DFT results

With PET-OMat-S (machine-learned potential), we obtain for trigonal Zr₃Ta₂AlC₂ (P3m1, #156) a lowest optical-branch frequency at the BZ center (negative for an imaginary mode) of 33.03 1/cm.
With PBEsol, we obtain for Ba4Hf3TiO11 (P4mm) a density of states N(E) averaged over approximately EF ± 0.4 eV of 0.285 states/eV per atom, a GH of 87.42 GPa, a VRH Young's modulus of 219.7 GPa, a VRH Poisson's ratio of 0.256, a longitudinal sound velocity vl (polycrystalline) of 5.859 km/s and a polycrystalline shear wave velocity of 3.353 km/s.
With SG4, we obtain for monoclinic Rb₂AsGeH (P2₁/m, #11) (remark: doubtful: the gap is so narrow that the bands may be inverted) a harmonic average of the effective mass of holes over crystal directions of 0.277 m_e.
With PBEsol, we obtain for ZrTiPd2 (P4/mmm) (-1.5% biaxial strain in the (001) plane, other dimensions held) a calculated bandgap of 0.0 eV.
Calculations on DyTi2InGa3 (Fmm2) (+1.8% shear strain between [001] and [010]) with PBEsol yield an average distance from each atom to its closest neighbor of 2.727 Å, a min. Ti–1NN distance of 2.713 Å and a longest Ti bond length in the first coordination shell of 2.866 Å.
With PET-OMat-S (machine-learned potential), we obtain for monoclinic LaGaSe₂ (Cm, #8) a GH of 32.38 GPa, a VRH Young's modulus of 80.91 GPa, a VRH Poisson's ratio of 0.249, a longitudinal sound velocity vl (polycrystalline) of 4.013 km/s, a polycrystalline shear wave velocity of 2.319 km/s and a Debye characteristic temperature from elastic data of 261.2 K.
Calculations on orthorhombic InSnBi (Pnma, #62) with r2SCAN yield a longest Bi bond length in the first coordination shell of 3.908 Å.
With PET-MAD-S 1.6 (machine-learned potential), we obtain for hexagonal ZnS (P6₃mc, #186) (+1.5% strain applied along the [11̄00] axis) a strain energy Es of 1.271 meV atom⁻¹ and an applied uniaxial stress (σ > 0 for tension) of 1.441 GPa.
Calculations on rhombohedral Na₅CrNi₄O₁₀ (R3̄m, #166) with PBE+U yield a volume of 10 A^3/atom.
Calculations on trigonal V₂CrS₄Se₂ (P3m1, #156) (+0.75% (0001) biaxial strain) with rev-vdW-DF2 yield a density of states N(E) averaged over approximately EF ± 0.2 eV of 0.490 states/eV per atom, a spin polarization P close to the Fermi level of -35.53 %, a maximum spin magnetic moment on a single atom of 0.708 μ_B, a strain energy Es of 1.136 meV atom⁻¹ and a mean biaxial stress (tension positive) of 1.505 GPa.
Calculations on monoclinic Rb₂SrCaAsP (Pm, #6) (+1.5% strain applied along the [100] axis) with PBEsol yield a CBM effective mass of 0.23 m_e.
Calculations on Cr5Al2CN2 (R-3m) (spins alternating (11-20) planes) with HSE06 yield a magnetization M of 0.0 μB per atom.